DFT results

Calculations on an O atom (bonded to 2 In, 1 Ga and 1 Zn; 3.75 Å from the defect) at an O vacancy holding one H (charge +1; as H on metal; the missing O was bonded to 1 In and 3 Ga; nearest metals Ga at 2.0 Å, Ga at 2.3 Å, Ga at 2.4 Å, In at 2.5 Å and Ga at 3.7 Å) in amorphous InGaZnO4 with LAK on r2SCAN geometries (remark: such values missed their lab check; a learned potential made the glass; the sign means little, as η is near 1) yield a ¹⁷O quadrupole coupling constant (C_Q) of 2.39 MHz.